Calculated properties

- chalcopyrite copper gallium ditelluride [I-42d]: DFT (PBEsol) shear modulus (Hill average) 26.57 GPa, Young's modulus (Hill average) 68.87 GPa, elastic constant C11 79.42 GPa, elastic constant C12 45.30 GPa, elastic constant C13 44.57 GPa [lab value: Young's modulus = 60.4 GPa (chalcopyrite, ultrasound)]
- rock-salt SrS [Fm-3m]: DFT (PBE) shear modulus (Hill average) 32.38 GPa, Young's modulus (Hill average) 79.50 GPa, elastic constant C11 107.9 GPa, elastic constant C12 19.06 GPa, elastic constant C44 26.15 GPa, Poisson's ratio (Hill average) 0.228
- ZrTiN2 [P4/mmm]: PET-OMAD-S (machine-learned potential) shear modulus (Hill average) 145.3 GPa, Young's modulus (Hill average) 366.7 GPa, highest zone-centre vibration of the computed cell 586.8 cm⁻¹, energy of mixing from TiN and ZrN in the Fm-3m structure 76.44 meV/atom, Poisson's ratio (Hill average) 0.262, longitudinal speed of sound in a polycrystal 8.315 km/s
- trigonal C3HfVW [P3m1]: PET-OMAD-S (machine-learned potential) shear modulus (Hill average) 177.5 GPa, Young's modulus (Hill average) 442.1 GPa, elastic constant C11 516.0 GPa, elastic constant C12 163.4 GPa, elastic constant C13 192.1 GPa, elastic constant C33 478.3 GPa
- Hf3ZrNi4Sn4 [P-43m]: PET-OMAD-S (machine-learned potential) shear modulus (Hill average) 70.33 GPa, Young's modulus (Hill average) 177.6 GPa, highest zone-centre vibration of the computed cell 236.0 cm⁻¹, energy of mixing from HfNiSn and ZrNiSn in the F-43m structure -0.446 meV/atom, Poisson's ratio (Hill average) 0.263, longitudinal speed of sound in a polycrystal 4.668 km/s
- rhombohedral AlInN2 [R-3m]: DFT (PBEsol) shear modulus (Hill average) 134.7 GPa, Young's modulus (Hill average) 334.1 GPa, elastic constant C11 410.8 GPa, elastic constant C12 133.5 GPa, elastic constant C13 93.60 GPa
- rocksalt calcium monotelluride: DFT (PBEsol) shear modulus (Hill average) 25.62 GPa, Young's modulus (Hill average) 63.53 GPa, elastic constant C11 94.58 GPa, elastic constant C12 13.74 GPa, elastic constant C44 18.72 GPa
- tetragonal AgSe2Tl [I-42d]: DFT (PBEsol) shear modulus (Hill average) 12.83 GPa, Young's modulus (Hill average) 35.44 GPa, elastic constant C11 58.64 GPa, elastic constant C12 45.33 GPa, elastic constant C13 45.10 GPa, elastic constant C33 59.76 GPa
- HgBeS2 [R3m]: PET-OMAD-S (machine-learned potential) shear modulus (Hill average) 29.99 GPa, Young's modulus (Hill average) 78.65 GPa, elastic constant C11 96.92 GPa, elastic constant C12 43.00 GPa, elastic constant C13 51.06 GPa, elastic constant C33 161.0 GPa
- orthorhombic AlCuRu2 [Pmm2]: MACE-MPA-0 (machine-learned potential) shear modulus (Hill average) 75.59 GPa, Young's modulus (Hill average) 202.2 GPa, Poisson's ratio (Hill average) 0.337, longitudinal speed of sound in a polycrystal 5.866 km/s, transverse speed of sound in a polycrystal 2.906 km/s, elastic Debye temperature 407.1 K
- rocksalt muriate of potash [Fm-3m]: PET-OMAD-S (machine-learned potential) shear modulus (Hill average) 9.80 GPa, Young's modulus (Hill average) 24.86 GPa, elastic constant C11 41.25 GPa, elastic constant C12 6.20 GPa, elastic constant C44 6.51 GPa, Poisson's ratio (Hill average) 0.268 [lab value: shear modulus = 9.4 GPa (sylvite, isotropic polycrystal average), Young's modulus = 24 GPa (298 K, forged single crystal), C11 = 40.5 GPa (sylvite, single crystal, 298 K), C12 = 7 GPa (single crystal, ultrasonic), C44 = 6.3 GPa (NaCl type, single crystal, 298 K), Poisson's ratio = 0.27 (cubic, polycrystal, 293 K)]
- Cs3RbF4 [Pm-3m]: DFT (PBEsol) shear modulus (Hill average) 11.57 GPa, Young's modulus (Hill average) 30.29 GPa, highest zone-centre vibration of the computed cell 148.9 cm⁻¹, energy of mixing from CsF and RbF in the Fm-3m structure 9.693 meV/atom, Poisson's ratio (Hill average) 0.309, longitudinal speed of sound in a polycrystal 3.031 km/s